Relaxed structures from a DFT study of the reaction AlCl3* → AlCl2* + Cl* on Al-terminated θ-CuAl2(001) precovered with 2.2 acac per nm²

They can include metastable forms and reference structures, such as a clean host or a free molecule. Learned potentials proposed many of the starting structures, and made any amorphous part.

A slab (Al80C20Cu30H28O8), relaxed in rev-vdW-DF2 with the first 60 atoms held:
166
Lattice="13.5152 0 0 0 13.5152 0 0 0 25" pbc="T T F"
Al 2.275 0.068 6
Al 5.474 0.428 6
Al 13.447 2.275 6
Al 3.131 2.635 6
Al 7.681 2.771 6
Al 10.88 3.131 6
Al 5.338 4.978 6
Al 8.537 5.338 6
Al 13.087 5.474 6
Al 2.771 5.834 6
Al 10.744 7.681 6
Al 0.428 8.041 6
Al 4.978 8.177 6
Al 8.177 8.537 6
Al 2.635 10.384 6
Al 5.834 10.744 6
Al 10.384 10.88 6
Al 0.068 11.24 6
Al 8.041 13.087 6
Al 11.24 13.447 6
Cu 0 0 7.218
Cu 9.461 1.352 7.218
Cu 5.406 2.703 7.218
Cu 1.352 4.055 7.218
Cu 10.812 5.406 7.218
Cu 6.758 6.758 7.218
Cu 2.703 8.109 7.218
Cu 12.164 9.461 7.218
Cu 8.109 10.812 7.218
Cu 4.055 12.164 7.218
Al 3.987 0.924 8.435
Al 7.186 1.284 8.435
Al 11.736 1.419 8.435
Al 1.419 1.779 8.435
Al 9.393 3.627 8.435
Al 12.591 3.987 8.435
Al 3.627 4.122 8.435
Al 6.826 4.482 8.435
Al 1.284 6.33 8.435
Al 4.482 6.69 8.435
Al 9.033 6.826 8.435
Al 12.232 7.186 8.435
Al 6.69 9.033 8.435
Al 9.889 9.393 8.435
Al 0.924 9.529 8.435
Al 4.122 9.889 8.435
Al 12.096 11.736 8.435
Al 1.779 12.096 8.435
Al 6.33 12.232 8.435
Al 9.529 12.591 8.435
Cu 0 0 9.653
Cu 9.461 1.352 9.653
Cu 5.406 2.703 9.653
Cu 1.352 4.055 9.653
Cu 10.812 5.406 9.653
Cu 6.758 6.758 9.653
Cu 2.703 8.109 9.653
Cu 12.164 9.461 9.653
Cu 8.109 10.812 9.653
Cu 4.055 12.164 9.653
Al 8.499 5.241 10.704
Al 10.382 10.919 10.747
Al 11.211 13.438 10.743
Al 2.265 0.098 10.813
Al 3.107 2.655 10.848
Al 10.92 3.094 10.839
Al 5.308 5.006 10.799
Al 13.074 5.469 10.835
Al 2.784 5.831 10.787
Al 0.393 8.037 10.829
Al 8.23 8.523 10.834
Al 2.643 10.395 10.777
Al 5.841 10.756 10.817
Al 0.091 11.238 10.791
Al 5.481 0.403 10.89
Al 13.476 2.272 10.929
Al 7.612 2.683 10.921
Al 4.979 8.239 10.89
Al 8.031 13.056 10.948
Al 10.847 7.651 10.95
Cu 13.471 0.034 12.121
Cu 1.31 4.026 12.146
Cu 10.854 5.38 12.113
Cu 6.731 6.862 12.134
Cu 2.675 8.132 12.102
Cu 12.193 9.516 12.061
Cu 8.136 10.748 12.137
Cu 4.011 12.165 12.147
Cu 9.346 1.344 12.177
Cu 5.347 2.689 12.152
Al 1.214 6.347 12.931
Al 9.241 3.726 13.001
Al 9.041 6.717 13
Al 11.905 11.803 13.011
Al 1.582 12.01 13.038
Al 3.728 0.994 13.076
Al 11.584 1.289 13.094
Al 3.648 4.345 13.076
Al 6.75 4.559 13.109
Al 10.025 9.523 13.101
Al 12.568 4.141 13.307
Al 4.478 6.875 13.302
Al 6.144 11.784 13.317
Al 6.988 1.32 13.439
Al 0.704 9.266 13.378
Al 3.31 10.079 13.403
Al 9.414 12.636 13.408
Al 1.267 1.836 13.458
Al 6.999 8.941 13.501
Al 12.383 6.937 14.051
O 9.667 8.047 14.169
O 12.226 2.565 14.286
O 5.863 10.191 14.269
O 6.857 13.14 14.353
O 12.662 5.156 14.899
C 4.604 9.727 14.917
O 7.202 2.242 14.962
O 13.388 8.522 14.952
C 13.478 2.217 15.066
C 10.772 7.614 15.132
O 7.089 8.049 15.147
C 8.199 12.891 15.065
H 12.871 0.136 15.329
C 4.725 8.252 15.266
H 7.934 10.729 15.421
H 9.732 5.737 15.523
C 5.937 7.64 15.616
H 3.837 7.87 15.785
C 12.534 9.22 15.776
H 0.042 11.103 15.792
C 8.579 0.544 15.905
C 13.147 1.013 15.938
C 8.108 1.814 15.87
C 0.375 3.369 15.911
C 0.02 4.671 15.865
H 6.536 5.602 15.938
C 11.243 8.825 15.86
H 4.329 11.631 15.936
C 8.08 11.67 15.967
C 10.11 6.618 16.073
H 1.099 6.491 16.239
C 4.395 10.557 16.179
H 9.027 3.71 16.269
H 0.514 0.734 16.536
C 5.992 6.405 16.465
C 13.143 10.368 16.506
H 9.019 11.575 16.535
H 12.314 1.242 16.628
H 9.262 7.083 16.605
H 10.569 9.346 16.552
H 9.327 0.314 16.668
H 1.089 3.101 16.695
H 4.994 6.045 16.747
H 3.452 10.266 16.669
H 7.255 11.79 16.691
C 8.554 2.881 16.823
C 0.533 5.722 16.796
H 10.837 6.247 16.81
H 5.221 10.409 16.898
H 0.47 10.025 17.13
H 12.402 10.87 17.142
H 13.217 6.242 17.3
H 7.684 3.305 17.351
H 6.566 6.633 17.379
H 9.27 2.497 17.561
H 1.188 5.285 17.56
